At the PET-OMat-S (machine-learned potential) level, Cd2AsBr in P3m1 shows a volume per atom of 33.2 Å3/atom.